First-principles data

Calculations on the band of the Hf-Cl stretch of Cl bonded to Hf (2 modes per cell) at the reacting site after the step O-HfCl3* + tBuOH → O-HfCl2(OtBu)* + HCl (earlier: HfCl4 binds at O-H and loses Cl as HCl) on low-cristobalite SiO<sub>2</sub>(101) (single-silanol coverage: 4.9 nm⁻²) (supercell cross-section 1.6 nm²) with rev-vdW-DF2 (remark: the product may have lower forms) yield an average interatomic distance in the bonds that stretch of 2.356 angstrom.
Calculations on the etch step *AsH2 + *AsH → *As + AsH3(g) (AsH3 forming from AsH2 and a neighbouring AsH; once the site has reacted with 3 HCl) on (110) face of GaAs with no preadsorbed species (supercell cross-section 1.35 nm²) with transition-state theory on RPBE//r2SCAN+rVV10 (remark: not checked against measurements; the initial surface may have a lower form) yield a common logarithm of the barrier-crossing rate coefficient in s⁻¹ at 25 °C of -8.0, a common logarithm of the barrier-crossing rate coefficient in s⁻¹ at 250 °C of 1.4 and a common logarithm of the barrier-crossing rate coefficient in s⁻¹ at 600 °C of 6.5.
With RPBE//r2SCAN+rVV10, we obtain for the reaction HF(g) → HF(surface, split or whole) on GaN(0001), with NH2 on three in four of the top Ga atoms and NH3 on the rest, after adsorbing 7.6 HF per nm² (1.05 nm² cell) (remark: not checked against measurements; the polar slab has an unscreened field) an average reaction energy from zero to this coverage of -1.20 eV and a mean energy of reaction for raising the coverage from 5.7 per nm² to this value of -1.02 eV.
Calculations on a Zn atom (bonded to 4 O at 1.99 to 2.09 Å) in amorphous InGaZnO_x (In/Ga/Zn molar ratio 2/1/2) (defect-free, melt-quenched sample 5) with r²SCAN (remark: such values missed their lab check; a learned potential made the glass) yield a ⁶⁷Zn quadrupolar coupling constant C_Q of -10.4 MHz and a η<sub>Q</sub> of 0.38.
Calculations on Si on Ge's site next to interstitial F in diamond-cubic Ge (Fd-3m) (at the measured lattice, charge +1, C1 symmetry, local vibrational mode: the 2nd highest of 4, an asymmetric Ge-Si-Ge stretch) with RPBE yield a harmonic frequency calculated in the 64-atom host supercell with one k-point of 415 cm⁻¹.
Calculations on an iron-for-zirconium substitution (Fe<sub>Zr</sub>) in baddeleyite (zirconium(IV) oxide) (total magnetic moment 4 μB for q = 0 and 5 μB for q = -1) with HISS (remark: the spin is unsure; such values missed their lab check) yield a photon energy of vertical emission on electron capture at charge 0, if radiative of 3.88 eV.
With PBEsol on HSE06 geometries, we obtain for a manganese-for-aluminum substitution (Mn<sub>Al</sub>) in alpha-aluminum(III) oxide (R-3c) (charge 0, spin 2, about C1 symmetry, nucleus: O with 3 Al at 1.83 to 1.97 Å and 1 Mn at 2.07 Å, 2.07 Å from the atom with the most spin) an a<sub>iso</sub>(¹⁷O) of -10.4 MHz, a ¹⁷O dipolar hyperfine coupling T (A∥ = a<sub>iso</sub> + 2T) of -1.77 MHz, a C<sub>Q</sub>(¹⁷O) of 2.34 MHz and an atomic spin population (Voronoi partitioning) of 0.060 electrons.
With r2SCAN with HSE06 band edges, we obtain for Zr on Si's site in Si2CN4 (Aea2) (remark: a charge may not be stable; a further charge may be stable; the carriers may be the host's own) a lowest thermodynamically stable charge state of -3 e.
With PBEsol on r2SCAN+rVV10 geometries, we obtain for a free-standing (001) film of 4 cation layers cut from polar orthorhombic (Pca21) HfO2 (polar axis c, 1×2 cell, with 1 × (O²⁻ added on the positive face and O²⁻ taken off on the negative face) per 52 Å² cell) (remark: not checked against measurements) a polymorph energy of the bulk from which the slab was cut, measured from the monoclinic (P21/c) bulk of 60.0 meV per cation.
Calculations on a C atom (bonded to 2 H, C and S) of intact adsorbed HexSH on bare Cu(111) surface (surface concentration Γ = 0.67 nm⁻²) with r2SCAN on r2SCAN+rVV10 geometries yield a ground-state QTAIM charge of C of -0.09 e, a Bader charge on C in the core-hole state, including the charge of the hole of -1.07 e and a core-hole-induced increase in the adsorbate's Bader electron count (overestimates CT) of 0.58.
With r2SCAN+rVV10, we obtain for the antipolar Pbca phase of ZrO<sub>2</sub> with Si and Ti substituted on 3.12% and 3.12% of the cation sites, respectively (0 GPa, Zr<sub>30</sub>SiTiO<sub>64</sub> quasirandom supercell, single configuration) an effective coordination number (ECN) of O of 3.3 and an average bond distance of O to its bonded neighbors of 2.116 angstrom.
Calculations on an O atom (bonded to 1 In and 2 Ga; 3.44 Å from the defect) at interstitial H (charge +1; as a hydroxyl; nearest metals Ga at 2.4 Å, Ga at 2.5 Å, In at 2.5 Å, Ga at 2.6 Å and In at 2.8 Å) in amorphous indium-gallium oxide (1:2 In:Ga) with r²SCAN (remark: not checked against measurements; a learned potential made the glass; without the cell's charged background, about 0.2 eV higher per unit of positive charge; with the core hole its sign may differ) yield an O 1s XPS binding energy shift (initial-state approximation) referenced to the mean of all O sites in the defect-free film of -0.24 eV and a defect-induced initial-state shift in the O 1s binding energy of the same atom of 0.23 eV.
With r²SCAN, we obtain for an H atom (of a hydroxyl; nearest O at 0.989 and 1.67 Å; its O has In at 2.13 Å (which has 6 O), In at 2.29 Å (6 O), In at 2.31 Å (5 O)) at interstitial H (charge +1; as a hydroxyl; nearest metals In at 2.3 Å, In at 2.6 Å, In at 2.7 Å, In at 2.7 Å and Ga at 3.0 Å) in amorphous indium-gallium oxide (2:1 In:Ga) (remark: such values missed their lab check, which had only other elements; a learned potential made the glass) a nuclear quadrupole coupling constant C_Q of ²H of 0.216 MHz and a η<sub>Q</sub> of 0.06.
Calculations on polar orthorhombic (Pca21) HfO2 with La on 6.25% of the cation sites and Ta on 6.25% of the cation sites ((001) film at 0% biaxial strain, one quasi-random Hf28La2Ta2O64 cell, lowest unconstrained path found for polarization reversal in 32 formula units) with r²SCAN (remark: not checked against measurements) yield a ferroelectric switching barrier of 41.4 meV per formula unit.
With HSE06 on r2SCAN+rVV10 geometries, we obtain for 2H-MoTe2 (P63/mmc) with Ta on 4.17% of the Mo sites (5.4×10²⁰ cm⁻³) (bulk layered crystal, periodic array of neutral dopants, at the undoped r2SCAN+rVV10 lattice, no spin-orbit coupling) (remark: this method missed its lab check; the sampled k-points may miss some valleys) a m*<sub>h</sub>,opt of the undoped host at matched carrier density with jellium compensation of 1.09 mₑ and an unscreened plasma energy of the undoped host at the same hole concentration with a jellium background of 0.828 eV.
With r2SCAN ΔSCF on HSE06 geometries, we obtain for an added F atom (bonded to 1 Si at 1.59 Å; 0.8 Å into the amorphous SiO2 from the Si/SiO2 interface at the channel's upper face) at a Si dangling bond (backed by two Si and one O) with added F (charge 0; 0.2 Å into the amorphous SiO2 from the Si/SiO2 interface at the channel's upper face) in a stack of HfO2/nitrided SiO2 on Si(001) (remark: atoms' shifts narrowly missed their lab check; one small model of the interface) a F 1s peak position in binding energy (zero at the Si VBM, one-point experimental calibration) of 685.49 eV.
With harmonic transition-state theory on RPBE//rev-vdW-DF2, we obtain for the elementary step CHC(C)CH(O)CC* + * → CHC(C)CHO* + C2* on Ir(100) a lg(k<sub>fwd</sub>/s⁻¹) at 200 °C of 10.1, a lg(k<sub>fwd</sub>/s⁻¹) at 300 °C of 10.6, a lg(k<sub>fwd</sub>/s⁻¹) at 400 °C of 11.0 and a log10 k<sub>b</sub> (s⁻¹ per site, unit coverages) at 300 °C of 2.6.
Calculations on the reaction La-O + HCl → La-Cl + H-O of one molecule with one La-O bond in amorphous La2O3 (at one 2.46 Å bond picked as typical, with the attacked La bonded to 7 O, and the leaving O to 4 La at angles of 104°, 106° and 135° to the bond) with r2SCAN+rVV10 (remark: a learned potential made the glass; the molecule falls apart with no barrier; the attacked bond doesn't fully break) yield a computed zone-centre energy gap of the cell at the product geometry of 4.06 eV.
With ωB97M-V/C-PCM//B3LYP-D4, we obtain for the aqueous cleavage of the Si-O bond of Si(OH)2F-OH by HF2⁻ with NH4⁺ (1 M pre-complexed etchant, +3 explicit H2O, associative route) (remark: this method missed its lab check; the change with temperature is unreliable) a log10 of the pseudo-first-order Eyring rate constant per bond in s⁻¹ at 80 °C and 1 mol/L preassociated etchant of 6.9.
Calculations on the surface reaction SiH<sub>2</sub>Cl<sub>2</sub>_ad → SiHCl<sub>2</sub>_ad + H_ad on Si-terminated Mo<sub>3</sub>Si(110) in the presence of 8.9 coadsorbed Cl per nm² (cell cross-section 1.35 nm^2) with harmonic transition-state theory on RPBE//rev-vdW-DF2 (remark: the layer rearranges into a higher form than its reference, and a lower one may exist; the barrier may be too low, as DFT didn't follow the whole path) yield a log10 k<sub>b</sub> (s⁻¹ per site, unit coverages) at 300 °C of 5.2.
Calculations on interstitial palladium (Pd<sub>i</sub>) in Al<sub>7</sub>BN<sub>8</sub> (Cm) (ordered alloy) with r2SCAN with HSE06 band edges (remark: a lower state may be missing) yield a 0–0 transition energy for electron capture starting from charge state +1 of 3.41 eV, a relaxation energy E<sub>rel</sub> (electron capture, initial charge +1) of 0.73 eV, an average phonon energy for electron capture in charge state +1 of 88 meV, a lower bound on the electron–phonon coupling strength (Huang–Rhys S) for electron capture at defect charge +1 of 8.3, a classical barrier height E<sub>b</sub> for radiationless electron capture at defect charge +1 of 2.45 eV and a free-to-bound emission linewidth at 300 K (electron capture in charge state +1) of 0.62 eV.
With RPBE//rev-vdW-DF2, we obtain for the reaction Co(Me-amd)2* → Co(CH3NC(CH2)NCH3)(Me-amd)* + H* on Si-terminated CoSi2(111) precovered with 8.1 H per nm² (1.49 nm² cell, Me-amd: N,N'-dimethylacetamidinate) (remark: it may split as it lands; the layer has a lower arrangement that the search missed) an energy barrier for the surface reaction from the adsorbed initial state of 1.70 eV.
Calculations on the silicon-silicon pair (Si<sub>Hf</sub>–Si<sub>Hf</sub>) in hafnium(IV) silicate (I4<sub>1</sub>/amd) (charge +3, C1 symmetry, local vibrational mode: the 3rd highest of 4 found about its light atoms, in a phonon gap) with r²SCAN (remark: further local modes may be missing) yield a fraction of the mode's kinetic energy on the other of the two defect Si atoms of 0.17, a fraction of the mode's kinetic energy on an O atom 1.68 Å from the defect's Si (larger fraction of 2 such atoms) of 0.14, a fraction of the mode's kinetic energy on an O atom 1.60 Å from the defect's Si (larger fraction of 2 such atoms) of 0.05, a fraction of the mode's kinetic energy on a nearby O atom of 0.05, a fraction of the mode's kinetic energy on a nearby Si atom of 0.04 and a kinetic energy distribution (KED) fraction for the more weakly contributing of 2 O atoms located 1.60 Å from the defect Si of 0.03.
With PBE0-D3(BJ)/SMD//B3LYP-D4, we obtain for the aqueous Si(OH)<sub>3</sub>-F + H2O reaction (Si-F cleavage) (extra explicit H2O: 4, medium: pure water, mechanism: associative) (remark: this method missed its lab check) a free energy of the pre-reaction complex with respect to the isolated reactants at 25 °C of 3.8 kJ/mol, an activation free energy from the separated reactants to the first transition state (Si–O bond formation) at 25 °C of 43.3 kJ/mol, a Gibbs energy change from the separated reactants to the first intermediate (adduct) at 25 °C of 31.1 kJ/mol, a Gibbs free energy change from the separated reactants to the second intermediate, an adduct, at 25 °C of 43.5 kJ/mol, a relative Gibbs energy of TS3 (Si-F scission, 25 °C, separated reactants = 0) of 69.5 kJ/mol and a relative free energy of the product complex (PC) at 25 °C, with the sum of the isolated reactants set to zero of 22.1 kJ/mol.
Calculations on solid Pb(C6H12NS2)2 (C6H12NS2 has SMILES CCN(C(=S)[S-])C(C)C) (molecular crystal, space group C2/c, 2 formula units per primitive cell) with r2SCAN-D4//rev-vdW-DF2 (remark: the same calculation in rev-vdW-DF2 missed its lab check on differences between like compounds) yield an enthalpy of sublimation at 298 K of 152.6 kJ/mol.
With HSE06+D3(BJ)//r2SCAN+rVV10, we obtain for Co_4 supported on CH<sub>3</sub>-passivated Si(111), every top-layer Si atom capped by a single CH<sub>3</sub> (before reaction with the surface) (remark: the same calculation in r2SCAN+rVV10 missed its lab check; may include a change of the surface itself; an atom lies within the surface; the lowest form lies wholly beneath the top layer; the two forms lie at unlike depths, so it's no preference of shape; its magnetic state differs between methods; the flat form isn't level) a ΔE(upright or heaped − flat-lying) of 2.86 eV.
With r2SCAN+rVV10, we obtain for the reaction GeH4(g) → GeH3* + H* (dissociative adsorption; GeH3 goes to the C atom and H to the Si atom) at two bonded surface atoms (bare Si and bare C) on otherwise H-covered 4H-SiC(11-20) (1.07 nm² cell) a final length of the Ge-C bond formed in the reaction of 2.01 angstrom and a final length of the H-Si bond formed in the reaction of 1.49 angstrom.
Calculations on aqueous-phase [Mn(C<sub>2</sub>HO<sub>4</sub>)(H<sub>2</sub>O)<sub>4</sub>]+ (octahedral, sextet, ligand bound by 2 carboxyl O, protonated at carboxyl O; ligand, in any protonation state: oxalate) with ωB97M-V/SMD//B3LYP-D4 with no outer waters yield an ε<sub>HOMO</sub> of -9.658 eV, an ε<sub>LUMO</sub> (orbital may be diffuse) of 0.413 eV, a ΔE<sub>solv</sub> (continuum model) of -390.8 kJ/mol and a dipole moment about the center of mass of 18.80 D.
Calculations on HCOOH(ads) → CHOH(ads) + O(ads) on Rh(111) at a CH<sub>2</sub>CHCH<sub>2</sub> precoverage of 3.0 nm⁻² (cell cross-section 1.01 nm^2) with r2SCAN+rVV10//rev-vdW-DF2 (remark: not checked against measurements; the slab's lower magnetic state isn't used) yield a ΔE<sub>rxn</sub> (species adsorbed separately) of 0.10 eV.
With r2SCAN with HSE06 band edges, we obtain for a manganese-for-aluminum substitution (Mn<sub>Al</sub>) in ordered Ga<sub>0.875</sub>Al<sub>0.125</sub>As (F-43m) (ordered alloy) (remark: spin-orbit coupling matters here, and is left out; less sure for a partly filled d or f shell; this method missed its lab check) an acceptor ionization energy (0/-1) of 0.28 eV and a (0/-1) acceptor level below the conduction band of 1.21 eV.
Calculations on the Si-terminated hexagonal MoSi<sub>2</sub>(10-11) surface with one Si atom of its top plane replaced by Pd with rev-vdW-DF2 (remark: this method missed its lab check on pure metals) yield an energy to replace one silicon atom with palladium using the elemental solids as reservoirs of 0.51 eV and a ΔE<sub>seg</sub> (this site minus the equivalent site at 4.5 Å depth) of -0.80 eV.
With r2SCAN+rVV10//rev-vdW-DF2, we obtain for (CH3)3CNH2 adsorbed on Ru(0001) precovered with 0.6 cymene per nm² (1.59 nm² cell, cymene: p-cymene) (remark: the same calculation in rev-vdW-DF2 missed its lab check on clean surfaces) an adsorption energy ΔE<sub>ads</sub> (exothermic negative) of -1.45 eV.